Task: estimate the r²SCAN result for ordered InGa0.5Al0.5O3 in Cm.
Answer: mean atomic volume 12.1 A^3/atom

Q: What does r2SCAN with independent particles and HSE06's gap, where absorption reaches 1 per μm give for Mg5BeP4 in P-3m1 (remark: 1.11 eV above the gap)?
A: The optical absorption edge taken at α = 1 μm⁻¹ is 2.56 eV.